DFT results

At the r²SCAN level, Mo on Ge's site in diamond-cubic Ge [Fd-3m] (neutral, 2 unpaired electrons) shows a Mo displacement from the ideal lattice site of 0.00 Å.
According to r²SCAN, Mo at the Ga position (Mo(Ga)) in zinc-blende gallium(III) arsenide [F-43m] (+1 charge state with 2 unpaired e⁻) has a Mo displacement from the ideal lattice site of 0.00 Å.